Na3BiSe4 (space group I-43m), neutral Se-on-Bi antisite, 32-atom cell, from the pure elements; LDA; formation energy E_f 0.78 eV
GaInSeTe (space group P3m1), neutral gallium vacancy (next to 1 Ga and 3 Se), 32-atom simulation cell, with respect to the elemental phases; PBE+D4 (remark: doubtful: it includes the strain energy of another functional's geometry); formation energy E_f 2.05 eV